{"compound": "ZrNi2Ag3", "space_group": "P6/mmm", "method": "PET-OMat-S (machine-learned potential)", "frequency of the lowest Γ-point optical mode (negative values denote imaginary frequencies) [cm⁻¹]": -68.53}
{"compound": "HfZrPtS6", "space_group": "P3m1", "method": "HSEsol", "calculated band gap Eg [eV]": 1.16}